DFT results

free-standing (001) slab of tetragonal (P42/nmc) HfO2 with 12 cation layers, indexed on a 3.6 × 3.6 × 5.2 Å cell, bare; r²SCAN+rVV10 (remark: not checked against measurements); cation-plane spacing d(1–2), numbered from the outermost plane, mean of top and bottom: 2.644 angstrom; cation-plane spacing d(2–3), numbered from the outermost plane, mean of top and bottom: 2.598 angstrom; cation-plane spacing d(3–4), numbered from the outermost plane, mean of top and bottom: 2.588 angstrom; cation-plane spacing d(4–5), numbered from the outermost plane, mean of top and bottom: 2.583 angstrom; cation-plane spacing d(5–6), numbered from the outermost plane, mean of top and bottom: 2.581 angstrom; cation-plane spacing d(6–7), numbered from the outermost plane, mean of top and bottom: 2.581 angstrom
substrate-free Hf0.5Zr0.5O2 film with a thickness of 3 cation layers, cut parallel to the (111) plane of the polar Pca21 crystal, polar axis c, Hf and Zr in alternate planes, with 4 H2O taken up on each face per 45 Å² cell; r²SCAN+rVV10 (remark: not checked against measurements); cation sublattice layer spacing L1–L2 (L1 at the positive face of the polarization P): 2.980 angstrom; cation sublattice layer spacing L2–L3 (L1 at the positive face of the polarization P): 2.955 angstrom